First-principles data

MACE-MPA-0 (machine-learned potential) gives CaYPd4In2 (P-6m2, #187) (remark: without LO-TO splitting) a maximum zone-center phonon frequency (no LO-TO splitting) of 173 cm⁻¹. r²SCAN+D3(BJ) gives BiIn3Se6 (Pm) (on the lattice of BiSb3Se6) (remark: without LO-TO splitting) a maximum zone-center phonon frequency (no LO-TO splitting) of 207 cm⁻¹.